Simulation summary

According to DFT (PBEsol), Ca2CrO4 in I4/mmm (+3% shear strain between [110] and [001]) has a magnetization M of 0.3 μB per atom.

According to HSE06+D3, C16H12Te2 in P21 has a crystal density of 2.097 g/cm3, an average nearest-neighbour interatomic distance of 1.223 Å, a cell length a of 9.331 Å, a b-axis length of 6.465 Å, a length of lattice vector c of 12.08 Å and a β (conventional cell) of 93.11 degrees.

According to HSE06 hybrid DFT, CaSn2O5 in C2/c has a calculated direct gap Eg,dir of 3.314 eV.

According to HSE06 hybrid DFT, CdPb4Se5 in I4/mmm has a calculated direct gap Eg,dir of 1.073 eV and a directionally averaged hole effective mass (harmonic mean) of 0.224 m_e.

At the DFT-LDA level, CaMn2C2 in Fddd (no spin) (remark: doubtful: it includes the strain energy of another functional's geometry) shows an E − EFM (FM-initialized reference) of 16.32 meV per Mn atom.

According to WC, Sc5In2N7 in C2/m (C2/m order with 33% unlike pairs) (remark: doubtful: it includes the strain energy of another functional's geometry) has an energy measured from that of the C2/m ordering with an unlike-pair fraction of 38% of 0.363 meV atom⁻¹.

At the PBEsol+U level, MgZnV2O6 in Amm2 (spins up-up-down) shows a largest local magnetic moment (spin contribution) of 0.742 μ_B and an energy relative to the ferromagnetically initialized solution of 0.133 meV per V atom.

According to PET-OMat-S (machine-learned potential), Au2Ni2In2BiSb in Pm (remark: without LO-TO splitting) has a highest phonon wavenumber at q = 0 (without LO–TO splitting) of 217 cm^-1.

According to PET-MAD-S 1.6 (machine-learned potential), In5GaSb6 in C222 has a V/N of 34 Å³/atom.

According to PBEsol+DMFT, MnPt2Al4 in R-3m has a largest paramagnetic-state d-shell local moment at long times of 2.222 μ_B and a max. d-shell μ_inst of 2.716 μ_B.

According to MS2, MnFePtNi in Pmmm has a magnetization M of 0.0 μB per atom.

According to DFT (PBEsol), Sr3PbCu2O6 in P-1 (P-1 order with 44% unlike pairs) has a crystal density of 6.688 g/cm3, an average nearest-neighbour interatomic distance of 2.120 Å, a cell length a of 6.799 Å, a b-axis length of 7.003 Å and a length of lattice vector c of 7.839 Å.

According to AM05, B13O2 in R-3m (remark: doubtful: the average over energy may be far from the value at the Fermi level itself, and can even change the other way) has a DOS within ~0.4 eV of EF of 0.179 states/eV per atom.

According to evGW0@r2SCAN, Pb4CdS3Se2 in I4/mmm (+2.4% uniaxial strain along [001], other dimensions held) has a calculated band gap of 1.0 eV.

According to r2SCAN meta-GGA, WTe3 in Cmcm has a DOS within ~0.2 eV of EF of 0.364 states/eV per atom.

At the B3LYP+SOC level, C8H14O6Se2 in P-1 (on the lattice of C8H14O6S2) shows a calculated band gap of 6.2 eV.